Calculations on interstitial H near the Si(110)/SiO2 interface (2.2 Å from interface 1 into the Si, q = +1: bonded to 2 Si, q = -1: bonded to 1 Si) with HISS (remark: one site in one model; shallow levels aren't counted) yield a preferred charge state for a Fermi level at the Si valence-band edge of 1 e and a defect charge state with the Fermi level at the Si conduction band edge of -1 e.

With HISS, we obtain for interstitial H near the interfaces of the Si(001)/SiO2/HfO2 stack (SiO2/Si(001) interface 1 (upper Si face), 0.2 Å into the a-SiO2, bound to 2 Si in the +1 charge state and 1 Si in the -1 state) (remark: one site in one model; shallow levels aren't counted; its depth differs with its charge) a preferred charge state for a Fermi level at the Si valence-band edge of 1 e and a defect charge state with the Fermi level at the Si conduction band edge of -1 e.